First-principles data

Formula & Space group & Case & Functional & Result \\
\hline
Cu13Ga2 & C2/m & (001) surface & r2SCAN & work function 4.5 eV \\
alpha-ZrSi & - & - & the RPA on formation and cohesion (on r2SCAN's orbitals) & cohesive energy by the RPA 6.13 eV per atom \\